DFT results

| formula | method | remark | E_diss at 0 K [eV] |
|---|---|---|---|
| gas-phase dissociation Ti(NCO)(OMe)3⁻ → Ti(OMe)3 + NCO⁻ | ωB97M-V//ωB97X-D3(BJ) | not checked against measurements | 1.90 |